Simulation summary

Within DFT (r2SCAN), substitutional Cl on Si sites at the CoSi(001)/TiN(111) interface (B20 CoSi, N-terminated TiN) (most stable site, one solute atom per 1.15 nm², matched at 6:15 surface cells, rotated by 0°, TiN strained by 1.5% and -2.4%) (remark: an idealized interface, with no sites tried inside the TiN; the host has moments that may be an artifact; the interface was relaxed in a higher electronic state) is found to have a shortest Cl-Co distance from the solute of 2.24 Å, a shortest Cl-N distance from the solute of 2.49 Å, a shortest Cl-Si distance from the solute of 2.71 Å, a shortest Cl-Ti distance from the solute of 2.94 Å, a Bader charge of the Cl solute of -0.54 e and a Voronoi volume of the Cl solute of 12.2 Å³.